Computed values

crystal  functional  remark  energy of the surface-bond-breaking configuration relative to the lowest-energy intact configuration [eV]
Ir_6 on low-temperature (α) cristobalite SiO2(101), 4.9 F·nm⁻²  r2SCAN+rVV10  this method missed its lab check; reactions weren't searched for, so a lower one may exist  -0.29